Calculated properties

Ti(NH3)Br* dissociation into TiBr* and NH3* on the N/Ti-terminated TiN(100) surface; rev-vdW-DF2; transition-state Ti–N bond length for the bond being broken 2.70 Å; absolute value of the transition-state imaginary frequency, frozen slab 93 cm-1; net Bader charge of the adsorbate at the transition state 0.22 e; E_ZPE(TS) − E_ZPE(IS) -0.02 eV
Sc-doped polar orthorhombic ZrO2 (Pca2₁) with Sc on 12.5% of cation sites and charge-compensating vacancies on 3.12% of O sites, σ = 0, Zr28Sc4O62 SQS (one configuration), homogeneous P reversal through Pbcm, O anions traversing the metal planes; GGA-PBEsol (remark: the same calculation in r2SCAN+rVV10 missed its lab check; the polar phase is strongly distorted; real films switch at far lower fields); ideal coercive field from the steepest point of the switching energy profile, forward 17.7 MV/cm; intrinsic coercive field from the maximum slope of the switching path, backward 17.4 MV/cm
BH2OC(CH3)(CHC(CH3)(O)) surface species on Ir(211); rev-vdW-DF2 (remark: a bond is so stretched that an adsorbate may be little more than its pieces; some starts fell apart, so it may be short-lived); maximum O-C bond length within the adsorbate 1.41 Å; longest intra-adsorbate C-C bond length 1.50 Å
amorphous SiO2 with 4.1 OH per nm², etch step (*O)3SiF + CF2(g) → (*O)2SiF-CF2-*O (CF2 inserting into the Si-O back bond), at a site with one Si that starts bonded to F at 1.56, O at 1.61, O at 1.62 and O at 1.63 Å, whose 1.61 Å bond breaks, 1.45 nm² cell; transition-state theory on HSE06-D3(BJ)//r²SCAN+rVV10 with a CCSD(T) cluster correction (remark: r2SCAN+rVV10 missed its lab check on barriers; one patch of a glass that a learned potential made; one site of one small amorphous model; the surface is metastable, as it has a lower form); common logarithm of the rate in s⁻¹ per empty site for crossing the barrier from the gas at 1 Torr and 25 °C -9.9; common logarithm of the rate in s⁻¹ per empty site for crossing the barrier from the gas at 1 Torr and 250 °C -5.4; common logarithm of the rate in s⁻¹ per empty site for crossing the barrier from the gas at 1 Torr and 600 °C -2.9; log₁₀[k(25 °C)/s⁻¹] for reaction from the adsorbed complex -4.6; log₁₀[k(250 °C)/s⁻¹] for reaction from the adsorbed complex 2.0; log₁₀[k(600 °C)/s⁻¹] for reaction from the adsorbed complex 5.5